First-principles data

We ran DFT (r2SCAN) on a neutral Si-on-Cu antisite in ScCu2Si (Cmcm) (supercell size: 32 atoms) and found that its mean outward displacement of first-shell atoms from the defect site is 0.022 Å and its maximum atomic displacement in the host lattice is 0.127 Å.

We ran hybrid DFT (HSE06) on a neutral Ca-on-Ba antisite in BaCaMnTe3 (Cmcm) (36-atom cell) (remark: not the ground state) and found that its mean outward displacement of first-shell atoms from the defect site is -0.099 Å and its maximum atomic displacement in the host lattice is 0.107 Å.

We ran r2SCAN+rVV10 on a neutral W-on-Te antisite in 2H-WTe2 (P63/mmc) (supercell size: 24 atoms) and found that its mean outward displacement of first-shell atoms from the defect site is -0.262 Å and its maximum atomic displacement in the host lattice is 0.270 Å.

When a neutral S-on-Te antisite in In3GaTeS3 (Pm) (supercell size: 32 atoms) is calculated with DFT (r2SCAN), the mean outward displacement of first-shell atoms from the defect site is -0.090 Å and the maximum atomic displacement in the host lattice is 0.284 Å.

We ran DFT-PBEsol on a neutral Cr vacancy defect in Cr4GeSe8 (F-43m) (supercell size: 26 atoms) and found that its mean outward displacement of first-shell atoms from the defect site is 0.061 Å and its maximum atomic displacement in the host lattice is 0.218 Å.

We ran r2SCAN+rVV10 on a neutral Mo vacancy defect (site 3 of 3) in Mo3SnS6Se2 (P3m1) (supercell size: 36 atoms) and found that its mean outward displacement of first-shell atoms from the defect site is 0.094 Å and its maximum atomic displacement in the host lattice is 0.255 Å.

When a neutral N vacancy defect (site 3 of 3) in Sc6N5 (C2/m) (supercell size: 33 atoms) is calculated with DFT (r2SCAN), the mean outward displacement of first-shell atoms from the defect site is 0.075 Å and the maximum atomic displacement in the host lattice is 0.083 Å.

When a neutral Ge vacancy defect (5-fold site) in ZrTiGe2O8 (Cm) (supercell size: 36 atoms) is calculated with DFT-PBEsol, the mean outward displacement of first-shell atoms from the defect site is 0.253 Å and the maximum atomic displacement in the host lattice is 0.424 Å.

We ran DFT (r2SCAN) on a neutral B-on-Al antisite in Mg3AlB8 (P6/mmm) (supercell size: 48 atoms) and found that its mean outward displacement of first-shell atoms from the defect site is -0.005 Å and its maximum atomic displacement in the host lattice is 0.354 Å.

When a neutral Hf vacancy defect in Hf3VC4 (Pm-3m) (supercell size: 32 atoms) is calculated with DFT (r2SCAN), the mean outward displacement of first-shell atoms from the defect site is 0.064 Å and the maximum atomic displacement in the host lattice is 0.232 Å.

When a neutral Ga vacancy defect in Zr4IrGa (I422) (supercell size: 24 atoms) is calculated with DFT (r2SCAN), the mean outward displacement of first-shell atoms from the defect site is -0.041 Å and the maximum atomic displacement in the host lattice is 0.091 Å.

When a neutral Zr vacancy in Mg2ZrTiN4 (P2/m) (48-atom cell) is calculated with DFT (r2SCAN), the mean outward displacement of first-shell atoms from the defect site is 0.080 Å and the maximum atomic displacement in the host lattice is 0.143 Å.

We ran DFT-PBEsol on a neutral As-on-Al antisite (site 4 of 6) in Al6P2As3Sb (Pmm2) (supercell size: 24 atoms) and found that its mean outward displacement of first-shell atoms from the defect site is 0.114 Å and its maximum atomic displacement in the host lattice is 0.124 Å.

We ran DFT (r2SCAN) on a neutral In vacancy defect in TaFe4In (F-43m) (supercell size: 24 atoms) and found that its mean outward displacement of first-shell atoms from the defect site is -0.041 Å and its maximum atomic displacement in the host lattice is 0.102 Å.

When a neutral Ti-on-Mg antisite in Li2MgTiO4 (I-4m2) (supercell size: 40 atoms) is calculated with DFT (r2SCAN), the mean outward displacement of first-shell atoms from the defect site is -0.083 Å and the maximum atomic displacement in the host lattice is 0.098 Å.

We ran DFT (r2SCAN) on a neutral Pt-on-Al antisite (5-fold site) in BaPtAl6 (P4/mmm) (32-atom cell) and found that its mean outward displacement of first-shell atoms from the defect site is -0.124 Å and its maximum atomic displacement in the host lattice is 0.130 Å.

We ran DFT (r2SCAN) on a neutral Ti-on-Ni antisite in TiNiAl2 (P4/mmm) (32-atom cell) and found that its mean outward displacement of first-shell atoms from the defect site is 0.128 Å and its maximum atomic displacement in the host lattice is 0.129 Å.

We ran DFT (r2SCAN) on a neutral Re-on-Li antisite in LiCa2ReO6 (C2/m) (40-atom cell) and found that its mean outward displacement of first-shell atoms from the defect site is -0.114 Å and its maximum atomic displacement in the host lattice is 0.187 Å.

When a neutral Ti vacancy defect (next to 2 Cu, 8 Ti and 2 Zn) in Ti6CuZn (P4/mmm) (supercell size: 32 atoms) is calculated with DFT (r2SCAN), the mean outward displacement of first-shell atoms from the defect site is -0.047 Å and the maximum atomic displacement in the host lattice is 0.379 Å.

When a neutral Au vacancy defect in V2Co2Au (P4/mbm) (supercell size: 30 atoms) is calculated with DFT (r2SCAN), the mean outward displacement of first-shell atoms from the defect site is -0.041 Å and the maximum atomic displacement in the host lattice is 0.149 Å.

When a neutral Ni-on-Nb antisite in Nb2Ni3Si (R-3m) (supercell size: 24 atoms) is calculated with DFT (r2SCAN), the mean outward displacement of first-shell atoms from the defect site is -0.039 Å and the maximum atomic displacement in the host lattice is 0.133 Å.

When a neutral Ga-on-S antisite (site 2 of 4) in Ga5Al3Se4S4 (P3m1) (48-atom cell) is calculated with r2SCAN+D3(BJ), the mean outward displacement of first-shell atoms from the defect site is 0.211 Å and the maximum atomic displacement in the host lattice is 0.268 Å.

When a neutral As vacancy defect (site 4 of 8) in In7AlAs8 (R3m) (supercell size: 48 atoms) is calculated with DFT (r2SCAN), the mean outward displacement of first-shell atoms from the defect site is -0.340 Å and the maximum atomic displacement in the host lattice is 0.440 Å.

We ran DFT (r2SCAN) on a neutral Ni vacancy defect in MoNi3 (Pm-3n) (supercell size: 32 atoms) and found that its mean outward displacement of first-shell atoms from the defect site is -0.028 Å and its maximum atomic displacement in the host lattice is 0.145 Å.

We ran DFT (r2SCAN) on a neutral Ru vacancy defect in RuRh2Ga3 (P-3m1) (supercell size: 36 atoms) and found that its mean outward displacement of first-shell atoms from the defect site is -0.051 Å and its maximum atomic displacement in the host lattice is 0.065 Å.

We ran hybrid DFT (HSE06) on a neutral Te vacancy (next to 2 Cd and 2 Hg) in Cd3HgTe4 (Pmm2) (32-atom cell) and found that its mean outward displacement of first-shell atoms from the defect site is -0.064 Å and its maximum atomic displacement in the host lattice is 0.943 Å.

We ran DFT (r2SCAN) on a neutral Cl vacancy (next to 5 Li) in Li5CrCl8 (Cmmm) (28-atom cell) and found that its mean outward displacement of first-shell atoms from the defect site is 0.332 Å and its maximum atomic displacement in the host lattice is 0.346 Å.

When a neutral Ta vacancy defect in Ti4TaGe3 (I4/mcm) (supercell size: 32 atoms) is calculated with DFT (r2SCAN), the mean outward displacement of first-shell atoms from the defect site is -0.099 Å and the maximum atomic displacement in the host lattice is 0.183 Å.

When a neutral S vacancy defect (site 3 of 3) in Zr4NiS8 (C2/m) (supercell size: 26 atoms) is calculated with DFT (r2SCAN), the mean outward displacement of first-shell atoms from the defect site is 0.240 Å and the maximum atomic displacement in the host lattice is 0.366 Å.

When a neutral Ca vacancy defect (16-fold site) in Ca3Pt2Ni7 (R-3m) (supercell size: 36 atoms) is calculated with DFT-PBEsol, the mean outward displacement of first-shell atoms from the defect site is -0.042 Å and the maximum atomic displacement in the host lattice is 0.273 Å.

We ran DFT (r2SCAN) on a neutral Cu vacancy defect in CuBSSe (I212121) (supercell size: 32 atoms) and found that its mean outward displacement of first-shell atoms from the defect site is -0.090 Å and its maximum atomic displacement in the host lattice is 0.131 Å.

When a neutral Nb vacancy defect in TaNbWMo (Cmm2) (supercell size: 36 atoms) is calculated with DFT (r2SCAN), the mean outward displacement of first-shell atoms from the defect site is -0.077 Å and the maximum atomic displacement in the host lattice is 0.103 Å.